rhombohedral Fe3Al3Cr2O12 (R-3) | r2SCAN+U | bulk modulus 234 GPa
c-Zr3N4 (I-43d) | r2SCAN meta-GGA | bulk modulus 194 GPa [experiment: bulk modulus = 224 GPa (cubic)]
tetragonal YCu2Si2 (P4/nmm) | r2SCAN meta-GGA | bulk modulus 121 GPa
beta-diniobium nitride | r2SCAN meta-GGA | bulk modulus 271 GPa
VMnFeSi (F-43m) | DFT (PBE) | bulk modulus 255 GPa
orthorhombic CrNiP4 (P2_12_12) | r2SCAN meta-GGA | bulk modulus 121 GPa
orthorhombic Bi2GeO5 (Cmc2_1) | r2SCAN+rVV10 | bulk modulus 80 GPa
orthorhombic Re5FeB2 (Amm2) | r2SCAN meta-GGA | bulk modulus 347 GPa
hexagonal Zr2Os3Ir (P6_3/mmc) | DFT (PBE) | bulk modulus 259 GPa
Mg2Rh2Zn3Pb (P63/mmc) | r2SCAN meta-GGA | bulk modulus 90 GPa
β-PbO (Pbcm) | r2SCAN meta-GGA | bulk modulus 20 GPa [experiment: bulk modulus = 23 GPa (massicot, compression)]
HfPd2Zn (Fm-3m) | r2SCAN meta-GGA | bulk modulus 165 GPa
tetragonal Ca122 (I4/mmm) | r2SCAN meta-GGA | bulk modulus 62 GPa
hexagonal CaMgPd (P-62m) | DFT (PBE) | bulk modulus 51 GPa
LiAgB2O4 (P1) | r2SCAN+rVV10 | bulk modulus 66 GPa
tetragonal Zr2O3S (P4/nmm) | DFT (PBE) | bulk modulus 195 GPa
cubic FeRhPtCu (F-43m) | r2SCAN meta-GGA | bulk modulus 220 GPa
trigonal Ti2Ni3Ga (P-3m1) | r2SCAN meta-GGA | bulk modulus 175 GPa
tetragonal Zr2Ni2Sn (P4_2/mnm) | r2SCAN meta-GGA | bulk modulus 145 GPa
tetragonal CrNi6Si (P4/mmm), no spin | r2SCAN meta-GGA | bulk modulus 245 GPa
LiAu2I3 (C2/m) | r2SCAN+rVV10 | bulk modulus 13 GPa
orthorhombic ErTi3Bi4 (Fmmm) | DFT (PBE) | bulk modulus 73 GPa
tetragonal tin(IV) fluoride (I4/mmm) | r2SCAN+rVV10 | bulk modulus 63 GPa
β-RuP4 (P-1) | DFT (PBE) | bulk modulus 147 GPa
orthorhombic Gd3B2N4 (Immm) | r2SCAN meta-GGA | bulk modulus 165 GPa
Hf5Ru11B4 (P4/m) | r2SCAN meta-GGA | bulk modulus 258 GPa
monoclinic NaB2F7 (P2_1) | r2SCAN meta-GGA | bulk modulus 7 GPa
scheelite-type sodium perrhenate | r2SCAN meta-GGA | bulk modulus 33 GPa
tetragonal HfCuGe (I4/mmm) | r2SCAN meta-GGA | bulk modulus 148 GPa
V3Cr3BP2 (P-62m) | r2SCAN meta-GGA | bulk modulus 226 GPa
MoAl5 (P6322) | r2SCAN meta-GGA | bulk modulus 133 GPa
orthorhombic TaCo2B4 (Immm) | r2SCAN meta-GGA | bulk modulus 314 GPa